Task: estimate the WC result for CsRb3Te2 (P-4m2).
Answer: formation energy -1.00 eV per atom

Task: estimate the PET-MAD-S 1.6 (machine-learned potential) result for FrCs2K3Br6 (C2/m).
Answer: bulk modulus 12 GPa

Task: estimate the HSE06 result for Na4ZnAs2 (R-3m) (-1.6% biaxial strain in the (0001) plane).
Answer: calculated smallest direct gap 1.336 eV, energy relative to the unstrained cell 2.438 meV/atom and mean in-plane stress, positive in tension -0.924 GPa

Q: What does r²SCAN give for Zr2V3Ir (R-3m)?
A: The lattice constant a is 5.183 Å, the lattice constant c is 12.77 Å, the density is 8.844 g/cm³ and the mean distance to the nearest neighbour is 2.742 Å.